First-principles data

clean Si(001)-(2×1) with its surface layer replaced by As, neutral Pb atom on Si's site, surface cell area 2.36 nm²
functional: RPBE//r2SCAN+rVV10
remark: r2SCAN+rVV10 missed its lab check
segregation energy from the ninth to the second atomic layer, negative if favourable: -0.68 eV
energy of the atom in the third layer between the dimer rows relative to the ninth layer: -0.49 eV
segregation energy to the 4th atomic layer from the 9th, between the dimer rows (negative = energetically favored): -0.35 eV
E_seg, 9th → 4th layer, under a dimer row (negative if favorable): 0.24 eV
segregation energy from layer 9 to layer 6, negative if favorable: -0.02 eV